{"formula": "monoclinic zirconium oxide", "case": "Li-on-Zr substitution, charge -3, atom: Zr with 7 O at 1.95 to 2.34 Å, 3.7 Å from the defect", "xc": "PBEsol ΔSCF on r2SCAN geometries", "remark": "such values missed their lab check, which had only other elements", "Zr 3d binding energy shift with respect to the pristine bulk [eV]": -0.71}
{"formula": "ZrSiO4 (zirconium orthosilicate)", "sg": "I4_1/amd, no. 141", "case": "P-on-Si substitution, charge +1, atom: Zr with 8 O at 2.12 to 2.36 Å, 3.0 Å from the defect", "xc": "PBEsol ΔSCF on r2SCAN geometries", "remark": "such values missed their lab check, which had only other elements", "Zr 3d binding energy shift with respect to the pristine bulk [eV]": 0.41}
{"formula": "orthorhombic Hf0.5Zr0.5O2(100) on amorphous SiO2", "case": "Zr atom (bonded to 7 O at 2.00 to 2.33 Å; 3.0 Å from the defect's centre; 1.1 Å into the orthorhombic Hf0.5Zr0.5O2 from the interface) at interstitial H (charge +1; 1.4 Å into the amorphous SiO2 from the interface) in a stack", "xc": "HSE06 ΔSCF", "remark": "atoms' shifts narrowly missed their lab check; one small model of the interface; the alloy is an ordered stand-in", "core-level Zr 3d binding-energy shift (relative to the mean line inside the orthorhombic Hf0.5Zr0.5O2 without the defect) [eV]": 0.63}
{"formula": "ordered Hf0.5Zr0.5O2", "sg": "Pc, no. 7", "case": "pair made of a vacancy on the O sublattice and H in an interstitial position, polar orthorhombic phase, Hf and Zr in alternate (001) planes, charge -3, on the O site with 2 Zr at 2.04 to 2.16 Å and 1 Hf at 2.13 Å, atom: Zr with 1 H at 2.13 Å and 6 O at 2.14 to 2.85 Å, 2.0 Å from the defect", "xc": "r2SCAN ΔSCF", "remark": "such values missed their lab check, which had only other elements; less sure, as charge may have moved towards the hole", "Zr 3d binding energy shift with respect to the pristine bulk [eV]": -3.08, "final-state term of the Zr 3d CLS (referenced to the defect-free bulk) [eV]": -1.19}
{"formula": "amorphous ZrO2/amorphous Al2O3 heterostructure", "case": "Zr atom (bonded to 5 O at 2.05 to 2.42 Å; 2.4 Å from the defect's centre; 2.0 Å into the amorphous ZrO2 from the interface) at an O vacancy (charge +1; spin moment 1 μB; 3.1 Å into the amorphous ZrO2 from the interface) in a stack", "xc": "HSE06 ΔSCF", "remark": "atoms' shifts narrowly missed their lab check; one small model of the interface; the mean of any spin-split line; includes a wider rearrangement of the stack", "ΔBE (Zr 3d, same atom, with defect minus without) [eV]": -0.96}
{"formula": "TiN(001)/m-ZrO2(010)/TiN(001) stack with 5.5 extra O atoms per nm²", "case": "Zr atom (bonded to 6 O at 2.05 to 2.15 Å; 3.5 Å from the defect's centre; 3.4 Å into the monoclinic ZrO2(010) from the electrode's outer plane) at La on Zr's site (2.8 Å into the monoclinic ZrO2(010) from the electrode's outer plane) in a stack", "xc": "PBEsol ΔSCF on r2SCAN geometries", "remark": "atoms' shifts narrowly missed their lab check; one small model of the interface; includes a wider rearrangement of the stack; without the defect, a final state screened by an electron from the metal, up to 1 eV under the poorly screened one; a final state screened by an electron from the metal, up to 1 eV under the poorly screened one", "ΔBE (Zr 3d, same atom, with defect minus without) [eV]": -0.23, "contribution of initial-state effects to the zirconium 3d XPS shift compared with the same atom without the defect [eV]": -0.41, "contribution of final-state screening to the zirconium 3d XPS shift compared with the same atom without the defect [eV]": 0.18}